Computed values

Within PBE, a sheet of InSbSeTe2 is found to have a cell length a of 4.253 Å, a mean nearest-neighbour (NN) spacing of 2.924 Å, a distance between the outermost atomic planes of 6.963 Å, a shortest Se–neighbor distance in the first coordination shell of 2.842 Å and a largest Se–ligand distance in the first coordination shell of 2.842 Å.